Task: estimate the HSE06 ΔSCF on r²SCAN+rVV10 geometries result for an O atom (in C10H12HfLaO3; bonded to H and Hf; accepting an H bond from O) of the adsorbed product of the step Hf-O-H* + LaCp3 → Hf-O-La(C5H5)2* + CpH (earlier: HfCl4 binds at O-H and loses Cl as HCl, then H2O replaces the grafted group's Cl with OH, releasing HCl (three times)) on α-cristobalite SiO$_{2}$(101) surface with 4.9 single silanol groups per nm² (areal coverage of 0.61 per square nanometer) (remark: its lab check passed, but had no case like this; the product may have lower forms).
Answer: core-level O 1s binding energy (from the vacuum level of the adsorbate-free surface, calibrated to one measured line) 537.64 eV and core-level O 1s binding-energy shift (relative to the substrate's own line) -0.31 eV